Computed values

Crystal & Space group & System & Functional & Remark & Result \\
\hline
MgZn₂Se₃ & I-4m2 & on the lattice of MgZn2S3 & PBEsol & - & mean distance to the closest neighbouring atom 2.349 angstrom; Se-site bond length averaged over the 4 nearest neighbours 2.363 angstrom \\
3C-SiC & - & +2% uniaxial strain along [110], other dimensions held & PBEsol & - & mean distance to the closest neighbouring atom 1.895 angstrom; minimum first-shell coordination distance d_min of Si 1.895 angstrom; maximum first-shell bond length around silicon 1.910 angstrom \\
CaGaSiH & P3m1 & +1.5% biaxial strain in the (0001) plane & PBEsol & doubtful & mean distance to the closest neighbouring atom 2.081 angstrom; (0001) out-of-plane strain -1.000 % \\
vacancy-ordered double perovskite Cs₂TeI₆ & - & +2.4% biaxial strain in the (001) plane, other dimensions held & PBEsol & - & mean distance to the closest neighbouring atom 3.211 angstrom; minimum first-shell coordination distance d_min of Te 2.938 angstrom; maximum first-shell bond length around tellurium 2.943 angstrom \\